r²SCAN predicts that BaMnPtO6 in P312 has a K0 of 100 GPa. r2SCAN+rVV10 predicts that AlHg2CuSe4 in I-4 has a K0 of 63 GPa. r2SCAN+U gives Ni2O4B in Pnma a K0 of 171 GPa. r2SCAN+rVV10 gives C16H20FeN14S2 in P-1 a K0 of 19 GPa. r²SCAN gives Zn2Cu2Ni3 in C2/m a K0 of 169 GPa. r2SCAN+rVV10 gives Ca3BiP in Pm-3m a K0 of 41 GPa. r²SCAN predicts that MgB2C2 in Cmce has a K0 of 165 GPa. r²SCAN predicts that AlPd6Sb in P4/mmm has a K0 of 173 GPa. r²SCAN gives WLaO4Cl in Pnma a K0 of 76 GPa. r²SCAN gives Sc8CO3N4 in R-3m a K0 of 199 GPa. r²SCAN predicts that Mg4MnAu5 in P4/mmm has a K0 of 97 GPa. r2SCAN+rVV10 gives PdSrTe in P-6m2 a K0 of 62 GPa. r2SCAN+rVV10 gives Nb3TeBr4Cl3 in P3m1 a K0 of 25 GPa. r²SCAN gives La4IrZn in F-43m a K0 of 50 GPa. r²SCAN predicts that TmN in Fm-3m has a K0 of 188 GPa. r²SCAN gives FeNbTa in Ima2 a K0 of 194 GPa.